AlInCu2Co2Ti2 [P-4m2] / SevenNet-l3i5 (machine-learned potential) / mean atomic volume 13.7 Å3/atom
C22H12Te4 [P-1] / SG4 (remark: doubtful) / conduction-band effective mass 2.73 m_e